## CoPtIr₂Ge₂Si₆ in Pm, monoclinic, (001)-plane biaxial strain: -1%
HISS+SOC results
computed band gap: 0.00 eV